## monoclinic HfO$_2$, Ru interstitial, charge +1, spin 1/2, about Ci symmetry, nucleus: Hf with 7 O at 2.03 to 2.28 Å, 3.3 Å from the atom with the most spin, mean of 2 alike
PBEsol on HSE06 geometries results
remark: hardly checked against measurements for such a metal; the isotropic part lacks core polarization
¹⁷⁷Hf isotropic hyperfine parameter a$_{iso}$: 0.36 MHz
axial part (A∥ − A$_{iso}$)/2 of the ¹⁷⁷Hf hyperfine tensor: -0.09 MHz